Simulation summary

r2SCAN meta-GGA run on orthorhombic CSi3 (Cmme) finished: density = 2.429 g/cm³, mean distance to the nearest neighbour = 2.000 Å, lattice constant a = 3.552 Å, lattice constant b = 8.775 Å, lattice constant c = 8.446 Å, mean distance from C to its 4 nearest neighbours = 1.944 Å
DFT-LDA run on orthorhombic NiPt6Mg5 (Immm), B_i[0] center, 36-atom cell finished: density of states within about 0.4 eV of the Fermi level = 0.422 states/eV per atom
DFT (PBEsol) run on tetragonal MgBaAsH (P4/nmm), v_H[0] center, 32-atom cell, from the pure elements finished: defect formation energy = 1.07 eV
rVV10 run on triclinic ZrS2Br2 (P-1), 2D slab, 2 layers finished: electron affinity = 4.74 eV
DFT (PBEsol) run on tetragonal SrClBr (P4/nmm), Br_Cl[0] center, 24-atom cell finished: computed widest gap near the Fermi level = 4.247 eV, computed gap between filled and empty levels = 4.247 eV
PET-OMat-S (machine-learned potential) run on tetragonal RhIr2Cr (I4/mmm) finished: bulk modulus = 277 GPa
DFT (PBEsol) run on Ir3Ni7 (C2/m), neutral H interstitial, 30-atom cell, Ir-rich finished: defect formation energy = 0.10 eV
DFT-LDA run on CrB-type MnB (1 0 0) surface, 8.7 Å film finished: density of states within about 0.2 eV of the Fermi level = 0.924 states/eV per atom, spin polarisation near the Fermi level = 0.62 %, largest spin moment on one atom = 2.852 μB
DFT-LDA run on orthorhombic ordered Zr0.5Ti0.5AsTe (Imm2), As_Ti[0] center, 30-atom cell, from the pure elements (remark: doubtful: it includes the strain energy of another functional's geometry) finished: defect formation energy = 3.60 eV
SOGGA run on monoclinic WCaO4 (C2/c), Hf_Ca center, 1 in 4 finished: substitution energy = 1.38 eV
DFT-LDA run on trigonal In3La9N2 (P-3m1), O_N center, 1 in 4 (remark: doubtful: it includes the strain energy of another functional's geometry) finished: substitution energy = -2.62 eV
HSE06 hybrid DFT run on Hf2NiSi2 (P4/mbm), (100) surface, 6.1 Å film finished: ionization potential = 3.96 eV
r2SCAN meta-GGA run on Hf3TiO8 (P-43m), P substituting for O (3-fold site), 1 in 16 finished: net spin moment of the cell = 0.999 μB, largest spin moment on one atom = 0.304 μB
N12-SX run on BaBi2O6 (P-31m), (11-20) surface, 11.2 Å film finished: computed band gap = 2.82 eV [measured: bulk BaBi2O6 (P-31m): optical gap = 2.6 eV (diffuse reflectance)]
vdW-DF-cx run on orthorhombic PbBa2 (0 0 1) surface (Pnma), 21.2 Å film finished: work function = 2.86 eV
DFT-LDA run on rhombohedral ZnIrSr2 (R3m), Sr_i[0] center, 28-atom cell finished: density of states within about 0.4 eV of the Fermi level = 0.622 states/eV per atom
vdW-DF2 run on tetragonal Cu4MnS5 (1 0 0) surface (I-4), 16.2 Å film (remark: doubtful: it includes the strain energy of another functional's geometry) finished: surface energy = 0.85 J/m²
PET-OMat-S (machine-learned potential) run on monoclinic Bi2In3La (C2/c) (remark: without LO-TO splitting) finished: top optical phonon = 125 cm⁻¹
DFT (PBEsol) run on orthorhombic SnGe2Se2Te (1 0 0) surface (Cmc2_1), 8.7 Å film finished: electron affinity = 3.75 eV
r2SCAN meta-GGA run on CoPd5As (P4/mmm), neutral As vacancy, 28-atom cell, from the pure elements finished: defect formation energy = 2.97 eV
SOGGA run on tetragonal Al3CuCo3Ru (P4mm), Ru_Al[0] center (next to 8 Al, 4 Co, 1 Cu and 1 Ru), 32-atom cell, from the pure elements (remark: doubtful: it includes the strain energy of another functional's geometry) finished: defect formation energy = 0.98 eV
HSE06 hybrid DFT run on Sc2C (R-3m), neutral Sc vacancy, 36-atom cell finished: density of states within about 0.4 eV of the Fermi level = 0.388 states/eV per atom
HSE06+D3(BJ) run on monoclinic InBi3Sb2Te9 (Cm), 2D slab, 2 layers (remark: doubtful) finished: electron affinity = 4.60 eV
SCAN+rVV10 run on Pt7Ag2 (P-31m), (0001) surface, 13.8 Å film finished: density of states within about 0.2 eV of the Fermi level = 1.106 states/eV per atom